Simulation summary

Sc3Zn2Ga(110) surface (#123), 4.7-Å-thick slab by GGA-PBEsol => work function 3.72 eV